Computed values

Q: What does r²SCAN give for a regular Si atom (as a self-trapping site) near the interface of HfO2/SiO2 on Si(001) (model 2) (1.6 Å into the amorphous SiO2 from interface 3, the second interface of SiO2 with HfO2, at a site bonded to 4 O) (remark: one site in one model; shallow levels aren't counted)?
A: The charge state of lowest formation energy over the whole Si band gap is 0.00 e.

Q: What does r²SCAN give for an In atom (bonded to 4 O and 1 H; to 6 O without the defect; 1.95 Å from the defect) at an O vacancy holding two H (charge 0; as two H on metals; the missing O was bonded to 2 In and 1 Ga; nearest metals Ga at 1.9 Å, In at 2.0 Å, In at 2.1 Å, In at 3.4 Å and In at 3.8 Å) in amorphous oxide of In and Ga in the atomic ratio 2:1 (remark: not checked against measurements; a learned potential made the glass; the structure isn't a minimum in HSE06; includes a lasting rearrangement of the glass; with the core hole its sign may differ)?
A: The In 1s XPS binding energy shift (initial-state approximation) referenced to the mean of all In sites in the defect-free film is 0.34 eV and the initial-state ΔBE(In 1s) vs. the same atom without the defect is 0.27 eV.

Task: estimate the r²SCAN result for Au_{Si} in zinc-blende Ge0.5Si0.5 (ordered host, defect in charge state +1) (remark: rough, as its electronic state depends on the k-points).
Answer: nearest-neighbor Au–Ge distance 2.42 Å and distance from Au to each of its 2nd to 4th closest Ge neighbours 2.51 Å

Q: What does HSE give for a Si_{Ga}-Zn_{Ga} pair in β-Ga2O3 (C2/m, No. 12) (charge +1, spin 1/2, on the Ga site with 4 O at a mean 1.84 Å and the Ga site with 4 O at a mean 1.84 Å, about C1 symmetry, nucleus: Si with 4 O at 1.63 to 1.66 Å, part of the defect, 4.72 Å from the atom with the most spin)?
A: The integrated spin magnetization in the atom's Voronoi volume is 0.000 electrons.

Q: What does r²SCAN ΔSCF on HSE06 geometries give for a C atom (bonded to 3 Si at 1.77 to 1.78 Å; 2.1 Å from the defect's centre; 5.9 Å into the 4H-SiC from the interface at the C face (000-1) of 4H-SiC) at a Si vacancy (charge -3; spin moment 1 μB; 3.8 Å into the 4H-SiC from the interface at the C face (000-1) of 4H-SiC) in a stack of SiO2 on the polar faces of 4H-SiC (remark: atoms' shifts narrowly missed their lab check; one small model of the interface; the mean of any spin-split line)?
A: The C 1s binding energy shift with respect to the same atom without the defect is -3.08 eV.

Task: estimate the PBEsol ΔSCF on r²SCAN geometries result for a C_{O}-Li_{i} pair in monoclinic HfO2 (charge +1, on the O site with 4 Hf at 2.14 to 2.25 Å, atom: C with 1 O at 1.63 Å, 4 Hf at 2.13 to 2.33 Å and 1 Li at 2.26 Å, part of the defect) (remark: such values missed their lab check).
Answer: C 1s core-level binding energy shift relative to interstitial C in charge state +4 -8.43 eV

Q: What does r²SCAN give for an O atom (bonded to 2 In and 2 Ga; 3.18 Å from the defect) at an O vacancy (charge 0; the missing O was bonded to 2 In and 2 Ga; nearest metals In at 1.9 Å, Ga at 1.9 Å, Ga at 2.4 Å, In at 2.4 Å and In at 3.6 Å) in amorphous indium gallium zinc oxide with an atomic ratio of In:Ga:Zn = 2:3:1 (remark: not checked against measurements; a learned potential made the glass; with the core hole its sign may differ)?
A: The O 1s XPS binding energy shift (initial-state approximation) referenced to the mean of all O sites in the defect-free film is 0.19 eV and the initial-state ΔBE(O 1s) vs. the same atom without the defect is -0.12 eV.

Task: estimate the optB86b-vdW on r²SCAN geometries result for In diffusion by exchange with a vacancy in cubic RuSi (Pm-3m, No. 221) (occupying the Si lattice site, associated with a missing Si atom) (remark: the same calculation in r2SCAN missed its lab check).
Answer: diffusion activation energy at constant vacancy concentration 1.98 eV